Calculations on FeRu₃Zn₂Si₂ (#107) with PBE yield a formation energy of -0.29 eV atom⁻¹.

With GFN1-xTB (tight binding), we obtain for Pb₂SeTe (#123) (under uniaxial strain of +0.75% in the [110] direction) a strain energy per atom of 1.469 meV per atom and a uniaxial tensile stress (negative in compression) of 2.164 GPa.